crystal  symmetry  system  experiment  theory  result
PrAsTe  Pnma  -  -  r²SCAN  density 6.80 g/cm^3; energy above the convex hull of competing phases -60 meV per atom
Ca2ZrBe4Si2  P-3m1  no spin  -  r²SCAN  density 2.82 g/cm^3; cohesive energy 4.06 eV per atom; density of states at the Fermi level 0.42 per eV per atom
Cs₂TlGaH₄  Amm2, No. 38  -  -  r²SCAN  density 4.56 g/cm^3; energy above the convex hull of competing phases 63 meV per atom; cohesive energy 2.16 eV per atom
Na₂SnCl₄  Imma, No. 74  -  -  r²SCAN  density 2.54 g/cm^3; energy above the convex hull of competing phases 52 meV per atom; cohesive energy 3.16 eV per atom
Mg₅N₂TeBr₂  I4/mmm, No. 139  -  -  r²SCAN+rVV10  density 3.83 g/cm^3; energy above the convex hull of competing phases 82 meV per atom; cohesive energy 3.53 eV per atom
ScCo₂  P6₃/mmc, No. 194  -  -  GGA-PBE  density 6.61 g/cm^3; energy above the convex hull of competing phases 9 meV per atom; cohesive energy 5.07 eV per atom; density of states at the Fermi level 1.34 per eV per atom
BaMg₂Sb₂  P-3m1, No. 164  -  density = 4.47 g/cm³ (Al2CaSi2 type, X-ray density)  r²SCAN  density 4.39 g/cm^3
AgPb₄O₄Cl  P4/n, No. 85  -  -  r²SCAN+rVV10  density 8.27 g/cm^3; energy above the convex hull of competing phases 11 meV per atom; cohesive energy 3.99 eV per atom